Calculated properties

Si at the Σ5 symmetric tilt grain boundary on the (310) plane with [001] tilt axis in fcc Rh, one impurity atom per 0.91 nm²; RPBE (remark: the same calculation in r2SCAN missed its lab check); segregation energy from a substitutional site in bulk Rh (negative if bound) (most stable site) -0.66 eV